Calculated properties

compound & symmetry & system & theory & remark & result \\
\hline
AuInSb$_{2}$ & P-4m2 & - & r2SCAN & - & volume 32.1 Å³/atom \\
MgO$_{4}$ScY & Aem2 & 6 GPa & PBE & - & volume 11.6 Å³/atom \\
CoSi (cobalt monosilicide) & P6$_{3}$/mmc & - & PBE & - & density of states within about 0.2 eV of the Fermi level 0.497 states/eV per atom; mean Fermi velocity 5.441 10⁵ m/s \\
AsCaCdI & Pmm2 & - & PBEsol & - & electron effective mass 0.21 m_e \\
Cu$_{2}$Se$_{2}$Tl & I4/mmm & - & PBE & - & density of states within about 0.2 eV of the Fermi level 0.456 states/eV per atom \\
AuGaOS & P3m1 & - & PBE & - & formation energy -0.35 eV/atom \\
CrMnP$_{8}$ & C2 & - & PBEsol & - & mean distance from the Mn site to its 6 nearest neighbours 2.279 Å \\
MnPd & R-3m & - & RPBE & not the ground state & formation energy -0.12 eV/atom \\
GeO$_{6}$Si$_{2}$ & C2 & -4.5% isotropic strain within the (001) plane & PBEsol & - & energy relative to the unstrained cell 14.16 meV/atom; mean in-plane stress, positive in tension -4.037 GPa \\
LiMoNaO$_{6}$Ti & R3 & - & PBEsol & - & lattice constant a 5.266 Å; lattice constant c 13.47 Å; density 4.153 g/cm³; mean distance to the nearest neighbour 1.894 Å \\
O$_{4}$Pb$_{3}$Sn & Pm & +2% biaxial strain in (001), no Poisson relaxation & rev-vdW-DF2 & - & energy relative to the unstrained cell 3.725 meV/atom; mean in-plane stress, positive in tension 1.760 GPa \\
wurtzite zinc monoselenide & - & - & LDA & - & elastic constant C33 135.7 GPa; elastic constant C44 25.42 GPa \\